DFT results

Q: What does r²SCAN give for the (11-20) surface of SrMgPd2 [R-3m] (13.5 Å film)?
A: The average distance from each atom to its closest neighbor is 2.757 Å, the separation of the film's two opposite outermost atomic planes is 11.33 Å and the shortest interatomic distance is 2.611 Å.